First-principles data

Task: estimate the r2SCAN+rVV10 result for VFeCs$_2$S$_4$ [Fddd].
Answer: volume 29.0 Å³ per atom

Task: estimate the r2SCAN+rVV10 result for AlScAg$_2$Se$_4$ [Pmn2$_1$].
Answer: distance to the next valence band 0.02 eV